Calculated properties

Calculations on the reaction [C2H3O2]* + Ru(dmbd)(CO)3 → [C2H3O2]Ru(dmbd)(CO)2* + CO (Ru(dmbd)(CO)3 = tricarbonyl(2,3-dimethylbutadiene)ruthenium) at a full inhibitor layer of acetic acid (bound by AcOH + OH* → C2H3O2* + H2O; 3.4 per nm²) on a-SiO2 (4.1 OH/nm²) (surface cell area 1.45 nm², p = 10 Pa) with transition-state theory on HSE06-D3(BJ)//r²SCAN+rVV10 (remark: not checked against measurements; an unconfirmed saddle; one patch of a glass that a learned potential made; the slab has a lower form; with estimated vibrations) yield an Arrhenius activation energy for reaction from the adsorbed state (250 °C) of 1.76 eV, a common logarithm of the forward reaction rate coefficient (per second, from the adsorbed state) at 250 °C of -2.9, a lg(k_rev/s⁻¹), T = 250 °C of 8.3 and a base-10 logarithm of the reactive sticking coefficient, 250 °C of -14.8.